Simulation summary

1. hexagonal Ag5Se (No. 189), neutral V_Ag defect (next to 10 Ag and 2 Se), 36-atom host supercell, Ag-rich regime: MS-PBEl (remark: doubtful: it includes the strain energy of another functional's geometry) ΔEf 0.48 eV
2. tetragonal ordered CdS0.5Te0.5 (No. 122), neutral Cd_i defect, pure-element reservoirs, 40-atom supercell: DFT (LDA) (remark: doubtful: it includes the strain energy of another functional's geometry) ΔEf 1.57 eV
3. IrCuAl2 (Fm-3m), neutral Ir-on-Cu antisite, 32-atom cell, from the pure elements: PET-OMat-S (machine-learned potential) ΔEf -1.40 eV
4. monoclinic ordered Mg0.5Zn0.5Se (No. 8), neutral V_Mg defect (site 2 of 4), pure-element reservoirs, 32-atom supercell: DFT (LDA) (remark: doubtful: it includes the strain energy of another functional's geometry) ΔEf 5.04 eV
5. orthorhombic Ta3MoS6Se2 (No. 44), neutral N_i defect, pure-element reservoirs, 24-atom supercell: SOGGA (remark: doubtful: it includes the strain energy of another functional's geometry) ΔEf 1.03 eV
6. cubic LaTa4O12 (No. 229), neutral H_i defect, pure-element reservoirs, 34-atom supercell: hybrid DFT (HSE06) (remark: doubtful: it includes the strain energy of another functional's geometry) ΔEf 2.41 eV
7. monoclinic Sn2Si6C5Ge3 (No. 6), neutral Ge_Sn defect (next to 3 C and 1 Ge), pure-element reservoirs, 32-atom supercell: optB88-vdW (remark: doubtful: it includes the strain energy of another functional's geometry) ΔEf -0.76 eV
8. orthorhombic MnSn4 (No. 69), neutral O_i defect, 30-atom host supercell, Mn-rich regime: optPBE-vdW (remark: doubtful: it includes the strain energy of another functional's geometry) ΔEf -1.23 eV
9. monoclinic Sr4Bi2O (No. 11), neutral Bi_i defect, pure-element reservoirs, 28-atom supercell: SevenNet-l3i5+D3(BJ) (machine-learned potential) (remark: doubtful: it relaxed to a cell whose proportions differ from the given one's by over 8%) ΔEf 0.14 eV
10. trigonal YScSb2 (No. 164), neutral V_Y defect, pure-element reservoirs, 36-atom supercell: PET-MAD-S 1.6 (machine-learned potential) ΔEf 4.96 eV
11. trigonal Pb2SnSe2Te (No. 164), neutral V_Se defect, pure-element reservoirs, 24-atom supercell: MS2 (remark: doubtful: it includes the strain energy of another functional's geometry) ΔEf 2.27 eV
12. tetragonal Ta2MoRh9 (No. 123), neutral Mo_Ta defect, pure-element reservoirs, 48-atom supercell: r2SCAN+SOC (remark: doubtful: it includes the strain energy of another functional's geometry) ΔEf 1.82 eV